| Formula | Case | Theory | Result |
|---|---|---|---|
| Pbca-phase ZrO2:Mg (Mg on 3.12% of cation sites) with compensating vacancies on 1.56% and further uncompensated vacancies on 3.12% of O sites | stress-free, Zr31MgO61 SQS supercell, one configuration | r²SCAN+rVV10 | effective coordination number of Mg 5.9; mean bond length of Mg 2.129 Å; effective coordination number of Zr 6.5; mean bond length of Zr 2.142 Å; effective coordination number of O 3.4; mean bond length of O 2.141 Å |
| HfO2 (polar orthorhombic Pca2₁) doped with Mg on 6.25% of the cation sublattice and charge-balanced by vacancies on 3.12% of O sites | -2% biaxial strain relative to the polar phase's (111) plane, lowest-energy orientation for this phase, one Hf30Mg2O62 SQS cell | r²SCAN+rVV10 | effective coordination number of Mg 5.4; mean bond length of Mg 2.071 Å; effective coordination number of Hf 6.6; mean bond length of Hf 2.112 Å; effective coordination number of O 3.4; mean bond length of O 2.109 Å |
| Mg-doped m-HfO2 (space group P21/c), 3.12 cat.% Mg, with 1.56% compensating and 3.12% uncompensated vacancies on the O sites | stress-free, Hf31MgO61 SQS supercell, one configuration | r²SCAN+rVV10 | effective coordination number of Mg 5.8; mean bond length of Mg 2.113 Å; effective coordination number of Hf 6.5; mean bond length of Hf 2.121 Å; effective coordination number of O 3.4; mean bond length of O 2.122 Å |